{"formula": "MgO", "sg": "Fm-3m", "case": "recoiling Mg atom, bonded to 6 O, 184-atom cell at 0 K, kicked about 3° off [111], 52° from pointing at a bonded neighbour, on a line that passes 0.2 Å from the O atom 3.6 Å ahead, one trajectory after a recoil of 67.5 eV", "xc": "r2SCAN molecular dynamics", "E_kin of the PKA at 3.41 fs [eV]": 63.80, "E_kin of the PKA at 4.89 fs [eV]": 60.66, "E_kin of the PKA at 6.91 fs [eV]": 56.56, "E_kin of the PKA at 10.08 fs [eV]": 47.06, "E_kin of the PKA at 15.48 fs [eV]": 2.44, "E_kin of the PKA at 22.85 fs [eV]": 0.94}
{"formula": "Si3N4", "case": "primary N recoil, β-Si3N4 structure, PKA off the threefold axes with 3 Si neighbors, 182-atom supercell, 0 K, recoil away from one neighbor at ~3° to that bond axis, 54° from the direction to a bonded neighbor, 93° from the c axis, impact parameter 0.2 Å with the N atom 4.2 Å ahead, single trajectory, PKA energy 20.6 eV", "xc": "r2SCAN molecular dynamics", "E_kin of the PKA at 25.78 fs [eV]": 1.54, "E_kin of the PKA at 38.85 fs [eV]": 2.20, "E_kin of the PKA at 59.57 fs [eV]": 0.25, "E_kin of the PKA at 87.08 fs [eV]": 0.21, "E_kin of the PKA at 132.52 fs [eV]": 0.16, "E_kin of the PKA at 195.56 fs [eV]": 0.03}
{"formula": "GaAs", "sg": "F-43m", "case": "primary As recoil, 144-atom simulation box at 0 K, individual trajectory at recoil energy 24.8 eV, 4 bonded Ga neighbours, impulse along [-0.08 -1 -0.75] at 33° to the direction towards one of them, As atom 4.0 Å forward along the recoil axis and 0.6 Å off it", "xc": "r2SCAN molecular dynamics", "E_kin of the PKA at 674.97 fs [eV]": 0.33, "E_kin of the PKA at 1012.47 fs [eV]": 0.19}
{"formula": "ordered Si0.5Ge0.5", "sg": "F-43m", "case": "primary Ge recoil, single 20.6 eV recoil along [1 0.08 0.09] in a 144-atom cell at 0 K, 4-fold Si coordination, launched 55° from the vector to a bonded neighbour, initial line of flight passing 1.4 Å from the Si atom 4.4 Å ahead", "xc": "r2SCAN molecular dynamics", "E_kin of the PKA at 667.76 fs [eV]": 0.02}